With PBEsol, we obtain for Nb_2 cluster on the clean GaAs(110) surface (before reaction with the surface) (remark: the same calculation in r2SCAN+rVV10 missed its lab check; an atom lies within the surface; rests on an intact structure that is metastable against reacting with the surface) an E(heaped or upright) − E(flat-lying) of 0.05 eV. Calculations on a free-standing (100) film of 6 cation layers cut from non-polar orthorhombic (Pbcn) HfO2 (indexed on a 4.9 × 5.7 × 5.2 Å cell, at -3% biaxial strain, bare) with one-shot HSE06 on r2SCAN+rVV10 orbitals and geometries (remark: not checked against measurements; it may have no barrier to the lower form; only metastable; the k-mesh can miss a band edge) yield an ionization energy of the surface with the higher vacuum level of 7.96 eV, an ionization potential (IP) at the face with the lower vacuum level of 7.72 eV, an electron affinity referenced to the higher of the slab's two vacuum levels of 2.91 eV and an E_EA on the low-vacuum-level side of the slab of 2.67 eV. With r2SCAN ΔSCF on r2SCAN+rVV10 geometries, we obtain for an O atom (bonded to C, and to 3 Ta of the surface) of intact adsorbed acetic acid on uncovered (110) face of tantalum (0.81 nm⁻² coverage) (remark: at best metastable, as a reacted form is lower) an O 1s binding energy (referenced to the Fermi level, calibrated to one measured line) of 532.13 eV. With HSE06, we obtain for a defect pair of an Al-for-In substitution and a Zn-for-In substitution in bixbyite In₂O₃ (Ia-3) (charge 0, spin 1/2, on the In site with 6 O at a mean 2.18 Å and the In site with 6 O at a mean 2.19 Å, about C1 symmetry, nucleus: In with 6 O at 2.11 to 2.28 Å, 4.69 Å from the atom with the most spin) (remark: a lower, rearranged state exists; the isotropic part lacks core polarization) a principal ¹¹⁵In hyperfine coupling constant of smallest magnitude of -31.5 MHz, a principal ¹¹⁵In hyperfine coupling constant of intermediate magnitude of -38.1 MHz and a largest-magnitude principal value of the ¹¹⁵In hyperfine tensor of -38.9 MHz. With HSE06, we obtain for an O vacancy near the interface of HfO2/SiO2 on Si(001) (model 2) (1.0 Å into the amorphous SiO2 from interface 3, the second interface of SiO2 with HfO2, at a site bonded to 2 Si) (remark: one site in one model) a total spin magnetic moment (q = +1) of 1 Bohr magnetons, a minimum silicon–silicon separation across the vacancy in the +1 charge state of 3.44 Å and a Hirshfeld spin on the main spin-bearing atom, Si, q = +1 of 0.61 Bohr magnetons. Calculations on the band of the bend of OH bonded to Si (the highest in wavenumber of 3 such; one mode per cell) at the reacting site before the step Mg-O-H* + HfCl4 → Mg-O-HfCl3* + HCl (earlier: MgCp2 binds at O-H and loses Cp as CpH, then H2O replaces the grafted group's Cp with OH, releasing CpH) on α-cristobalite SiO₂(101) slab bearing 4.9 single silanols (≡Si-OH) per square nanometer of surface (lateral cell size 1.6 nm²) with rev-vdW-DF2 (remark: such values missed their lab check in r2SCAN+rVV10; other bonds also changed, which the equation doesn't show) yield a harm. freq. of 1041 cm^-1. Calculations on the CH₃Cl* → CH₃* + Cl* step on Al-terminated D0₂₃-ZrAl₃(110) with harmonic transition-state theory on optB88-vdW//rev-vdW-DF2 (remark: the same calculation in rev-vdW-DF2 missed its lab check on barriers) yield a log10 of the rate constant of the forward reaction in s⁻¹ at 200 °C of 10.0, a log10 of the rate constant of the forward reaction in s⁻¹ at 300 °C of 10.6, a log10 of the rate constant of the forward reaction in s⁻¹ at 400 °C of 11.0, a 300 °C reverse rate constant per site at unit coverages, log10(k/s⁻¹) of -7.6 and a reactive sticking coefficient at 300 °C (log10) of -0.8. Calculations on the etch step *NH + HF(g) → F (on 1 Al) + *NH-H (HF splitting its H-F bond) on AlN(10-10):OH,H (one OH per top Al, one H per top N) (lateral cell area of 0.93 nm²) with rev-vdW-DF2//r2SCAN+rVV10 (remark: not checked against measurements; the surface is metastable, as it has a lower form) yield an adsorption energy before reaction (negative if bound) of -0.72 eV and a ΔE from the separated reactants to the product of 0.95 eV. Calculations on H₂O* dissociation to OH* + H* on PF₃/Rh(111) with 3.0 PF₃ species/nm² (simulation cell of 1.01 nm² in the surface plane) with optB88-vdW//rev-vdW-DF2 (remark: the same calculation in rev-vdW-DF2 missed its lab check on clean surfaces' barriers) yield a forward activation barrier from the adsorbed reactant of 1.07 eV, an E_a,rev (from separately adsorbed products) of 0.97 eV, a saddle-point energy with respect to the gaseous reactant of 0.46 eV and an E_TS(covered) − E_TS(clean), both relative to the gas phase of 0.02 eV. With PBEsol on HSE06 geometries, we obtain for a Co-for-La substitution in A-La₂O₃ (charge -1, spin 3/2, about C3v symmetry, nucleus: O with 1 Co at 2.08 Å and 4 La at 2.33 to 3.24 Å, 2.08 Å from the atom with the most spin) a ¹⁷O Fermi contact term of -11.1 MHz, an axial component of the ¹⁷O hyperfine tensor, (A∥ − A_iso)/2 of -3.76 MHz, a ¹⁷O quadrupole coupling constant of -3.27 MHz and a net spin within the atom's Voronoi cell of 0.075 electrons. Calculations on the reaction Si3H8* → SiH3SiH2* + SiH3* on Si-terminated TaSi2(10-12) precovered with 7.9 Br per nm² (1.53 nm² cell) with RPBE//rev-vdW-DF2 (remark: the surface itself rearranges; an adsorbed state may be short-lived; it may split as it lands; the layer has a lower arrangement that the search missed; the layer rearranges into a higher form than its reference, and a lower one may exist; may include a further rebuilding of the surface; only an estimate, as no saddle converged; the reactant is unbound in this method, so this means little) yield a forward activation barrier from the adsorbed reactant of 3.73 eV. With BEEF-vdW on rescaled rev-vdW-DF2 geometries, we obtain for a single Ag_Sc defect 2.6 Å beneath the Sc-terminated ScSi(010) surface (c < a < b setting) (remark: the same calculation in rev-vdW-DF2 missed its lab check on pure metals) a substitutional formation energy E_form (Ag supplied by solid silver, Sc removed to solid scandium) of 2.53 eV and an E_seg (vs. equivalent site 4.8 Å deep, negative when this site is preferred) of 0.00 eV. With r2SCAN, we obtain for a Zn atom (bonded to 4 O; 3.47 Å from the defect) at interstitial H (charge +1; as a hydroxyl; nearest metals Ga at 2.5 Å, In at 2.6 Å, In at 2.7 Å, Ga at 2.9 Å and Zn at 3.0 Å) in amorphous oxide with a metal composition of In:Ga:Zn = 1:1:2 (remark: such values missed their lab check; a learned potential made the glass) a C_Q(⁶⁷Zn) of -18.8 MHz and an electric field gradient asymmetry parameter of 0.54. Calculations on Si(CH₃)₂(OH)–OSiH₃ + H₃PO₄·H₃O⁺ (aqueous Si–O cleavage, low-k OSG cluster model) (3 additional explicit water molecules, 1 M preassociated etchant, direct pathway without adduct formation) with LC-ωPBE-D3(BJ)/SMD//B3LYP-D4 (remark: this method missed its lab check) yield an activation free energy at 25 °C (largest rise from the reactants or any earlier minimum) of 85.1 kJ mol⁻¹ and a log10 k (Eyring, per bond, k in s⁻¹, 25 °C, 1 M preassociated etchant) of -2.1. With LAK on r2SCAN geometries, we obtain for an O atom (bonded to 3 In and 1 Zn; 2.92 Å from the defect) at an O vacancy (charge 0; the missing O was bonded to 4 Zn; nearest metals Zn at 1.2 Å, Zn at 1.5 Å, Zn at 2.6 Å, Zn at 3.0 Å and Zn at 3.0 Å) in amorphous indium-zinc oxide (1:3 In:Zn) (remark: such values missed their lab check; a learned potential made the glass; it may ionize in a larger cell; includes a lasting rearrangement of the glass) a nuclear quadrupole coupling constant C_Q of ¹⁷O of 3.07 MHz. Calculations on hydrogen transfer to the surface (Si₂H₆* → SiH₃SiH₂* + H*) on Si-terminated C54-TiSi₂(111) with an initial I adatom density of 5.9 nm⁻² (simulation cell of 1.36 nm² in the surface plane) with r2SCAN+rVV10//rev-vdW-DF2 (remark: the same calculation in rev-vdW-DF2 missed its lab check on clean surfaces' barriers; the layer has a lower arrangement that the search missed; the surface itself rearranges; the layer rearranges into a higher form than its reference, and a lower one may exist; any barrier to entering the layer is left out) yield a saddle-point energy with respect to the gaseous reactant of 0.31 eV. With rev-vdW-DF2 on r2SCAN+rVV10 geometries, we obtain for one He atom in H-containing amorphous SiOCN (11 at.% H, simulated as Si₄₀O₄₀N₁₈C₁₀H₁₄) (at one cell's bottleneck, in a ring of 8 Si, 2 C, 1 N and 5 O atoms, centred 2.14 Å from the nearest atom of the undisturbed glass, closest contact He to H 2.19 Å) (remark: not checked against measurements; the glass is a bond-switching model) an E_a for permeation (highest transition state on the easiest route through the glass vs. the free gas) of 0.33 eV and a diffusion barrier (highest point on the lowest-barrier path through the glass, relative to the lowest-energy site) of 0.39 eV. Calculations on a defect pair of an Al-for-Si substitution and a P-for-Si substitution in HfSiO₄ (I4₁/amd) (charge +1, spin 1/2, about Cs symmetry, nucleus: O with 1 Si at 1.63 Å and 2 Hf at 2.12 to 2.27 Å, 2.81 Å from the atom with the most spin, mean of 2 alike) with HSE06 yield a smallest-magnitude principal value of the ¹⁷O hyperfine tensor of 0.48 MHz, a ¹⁷O A-tensor eigenvalue of intermediate magnitude of 0.59 MHz, a largest-magnitude principal value of the ¹⁷O hyperfine tensor of -8.96 MHz and a core-polarisation term of the isotropic ¹⁷O HFCC of 2.38 MHz. Calculations on O diffusion into the Ni/Si-terminated NiSi(010) surface (a, b, c labelled so that b < a < c, most weakly bound adatom of the O layer at 5.2 atoms per square nanometre (3 per cell), all other adatoms left adsorbed, from the lowest-energy site on the surface to the lowest-energy site no deeper than 2.15 Å) with rev-vdW-DF2 + harmonic transition-state theory (remark: not checked against measurements; a lower route may have been missed) yield a log10 k (k in s⁻¹) at 200 °C of -10.1, a log10 k (k in s⁻¹) at 300 °C of -6.1 and a log10 k (k in s⁻¹) at 400 °C of -3.3. With HISS + one-dimensional multiphonon theory with HSE06 coupling, we obtain for N on O's site in anatase TiO2 (I41/amd) (net spin 1 μB at charge 0 and 0 μB at charge -1) (remark: one charge is never the lowest (negative U); other routes probably dominate; depends on where the coupling is taken; such values missed their lab check badly, and real capture can be far faster) an electron trapping cross-section at 300 K, direct multiphonon mechanism, trap charge 0 before capture of 4.3e-19 cm². Calculations on an Al vacancy near the interface of Al₀.₂₅Ga₀.₇₅N strained in-plane to the GaN(0001) lattice (GaN (000-1) N-face against Al₀.₂₅Ga₀.₇₅N, interface 2, 3.5 Å into Al₀.₂₅Ga₀.₇₅N, site bonded to 4 N) with HSE06 (remark: one site in one model; a metastable level; the defect moves or rebonds away from this site; a broken-symmetry spin state; this method missed its lab check) yield an E(+2/+1) − E_V, with E_V of GaN of 0.96 eV, a distance below the GaN CBM of the Fermi level at which charge states +2 and +1 have equal formation energy of 2.25 eV, an E(+2/+1) − E_V, with E_V of Al₀.₂₅Ga₀.₇₅N of 1.21 eV and a distance below the Al₀.₂₅Ga₀.₇₅N CBM of the Fermi level at which charge states +2 and +1 have equal formation energy of 2.51 eV. Calculations on the gas-phase reaction Mn(CF3)(CO)5 → Mn(CO)5 + CF3 with a collision-limit estimate on ωB97M(2)//PBE0-D3(BJ) (remark: not checked against measurements) yield a log10 of an upper bound on the high-pressure rate constant in s⁻¹ at 200 °C of -8.1, a log10 of an upper bound on the high-pressure rate constant in s⁻¹ at 300 °C of -3.3 and a log10 of an upper bound on the high-pressure rate constant in s⁻¹ at 400 °C of 0.1. Calculations on the reaction Ru(CH2CHCHCH2)(PhEt)* → Ru(CH2CHCHCH2)* + PhEt* on Ru(10-15) precovered with 1.2 PhEt per nm² (1.69 nm² cell, PhEt: ethylbenzene) with harmonic transition-state theory on RPBE//rev-vdW-DF2 (remark: an adsorbate's ring lies on the surface, and has nearly left its metal; the barrier may be too high, as the path starts above the reactants' lowest state; the saddle has no imaginary mode on a rigid slab; may be too fast, as any rise to the separated fragments isn't counted) yield a log10 of the rate constant of the forward reaction in s⁻¹ at 200 °C of 2.7, a log10 of the rate constant of the forward reaction in s⁻¹ at 300 °C of 4.4 and a log10 of the rate constant of the forward reaction in s⁻¹ at 400 °C of 5.7. Calculations on amorphous Ru₃₇Ta₃₇N₂₆ with one Ru atom replaced by B (averaged over sites) with RPBE on r2SCAN geometries (remark: not checked against measurements; a learned potential made the glass; only 1 site gave a value; sites were chosen for an easy hop of the host's atom) yield a binding energy of the solute–V_Ru pair at neighbouring sites (positive = bound) of 0.52 eV and a vacancy-hop activation energy relative to Ru self-diffusion (migration barrier difference minus binding energy) of -1.04 eV. Calculations on a free-standing (100) film of 6 cation layers cut from polar orthorhombic (Pca21) HfO2 (polar axis c, 1×2 cell, bare, doped with 2 Sc for Hf and 1 O vacancy per 51 Å² cell, dopants in the middle layers) with one-shot HSE06 on r2SCAN+rVV10 orbitals and geometries (remark: not checked against measurements; the doped film is only metastable; the k-mesh can miss a band edge) yield an ionization energy of the surface with the higher vacuum level of 8.45 eV, an ionization potential (IP) at the face with the lower vacuum level of 8.18 eV, an electron affinity referenced to the higher of the slab's two vacuum levels of 3.21 eV, an E_EA on the low-vacuum-level side of the slab of 2.94 eV and a calculated band gap E_g (counting any surface states) of 5.2 eV. With r2SCAN+rVV10, we obtain for monoclinic HfO₂, space group P21/c, doped with barium (6.25% of cation sites) and containing 3.12% compensating oxygen vacancies (coherent with the (111) plane of the polar phase at +2% biaxial strain, in its own most stable orientation, one SQS supercell (Hf₃₀Ba₂O₆₂)) (remark: not checked against measurements; the monoclinic phase is strongly distorted) a relative energy (polar Pca2_1 film = 0) of 29.7 meV per formula unit. With RPBE at r2SCAN's lattice, we obtain for a defect pair of a Mg-for-Al substitution and a N-for-O substitution in theta-Al₂O₃ (q = +1, 3-coordinate O site, point group C1) a nitrogen–oxygen bond distance in the defect center of 1.407 Å. With rev-vdW-DF2, we obtain for the sublimation Al2(C11H21N3Si2)2(Me)2(s) → Al2(C11H21N3Si2)2(Me)2(g) (C11H21N3Si2 has SMILES C[Si](C)(C)N=c1cccc([N-][Si](C)(C)C)[n-]1) (molecular solid, P21/c, 4 f.u. per primitive cell) (remark: this method missed its lab check on differences between like compounds; this functional's sublimation energies depend on the pseudopotentials) an electronic sublimation energy (no vibrational corrections) of 157.9 kJ mol⁻¹, a molar enthalpy of sublimation at T = 298 K, taken as the electronic sublimation energy minus 2RT of 153.0 kJ mol⁻¹, an E_coh (relative to isolated molecules at the in-crystal geometry) of 167.9 kJ mol⁻¹ and an energy of the gas-phase optimised molecule relative to the isolated molecule in its crystal conformation of -9.9 kJ mol⁻¹. Calculations on a Ga atom (with a share of the trapped electrons; neighbours O at 1.85, 1.91 and 2.02 Å; nearest metal In at 2.67 Å; 1.52 Å from the defect) at an O vacancy (charge 0; the missing O was bonded to 1 In, 1 Ga and 1 Zn; nearest metals Ga at 1.5 Å, In at 1.6 Å, Zn at 2.2 Å, Ga at 3.3 Å and Ga at 3.6 Å) in amorphous oxide with a metal composition of In:Ga:Zn = 1:4:1 with LAK ΔSCF on r2SCAN geometries (remark: not checked against measurements; a learned potential made the glass) yield a ΔBE(Ga 2p) relative to the Ga mean in the defect-free film of 0.06 eV. Calculations on the reaction Ga-O + NH3 → Ga-NH2 + H-O of one molecule with one Ga-O bond in amorphous InGaZnO4 (at one 1.84 Å bond picked as typical, with the attacked Ga bonded to 4 O, and the leaving O to 2 Ga and 1 Zn at angles of 111° and 113° to the bond) with r2SCAN+rVV10 (remark: not checked against measurements; a learned potential made the glass; other bonds change too; the search is unsure in glasses with a metal) yield an insertion energy of the intact molecule from the gas phase to a site beside the bond in the empty glass of 1.02 eV. Calculations on an O atom (bonded to 3 In and 2 Zn at 2.06 to 2.29 Å) in amorphous indium-zinc oxide (1:1 In:Zn) (quenched, defect-free, sample ID 6) with r2SCAN with semicore states (remark: such values missed their lab check; a learned potential made the glass) yield a nuclear quadrupole coupling constant C_Q of ¹⁷O of 1.23 MHz. Calculations on a Zn atom (bonded to 4 O; 3.38 Å from the defect) at an O vacancy (charge 0; the missing O was bonded to 1 Ga and 3 Zn; nearest metals Ga at 1.4 Å, Zn at 1.6 Å, Zn at 2.2 Å, Zn at 2.3 Å and Zn at 3.2 Å) in amorphous gallium-zinc oxide (1:2 Ga:Zn) with r2SCAN (remark: not checked against measurements; a learned potential made the glass; with the core hole its sign may differ) yield an initial-state Zn 1s core-level binding energy shift relative to the Zn average in the defect-free film of -0.15 eV and a Zn 1s binding energy shift without final-state effects, relative to the same atom in the absence of the defect of 0.00 eV.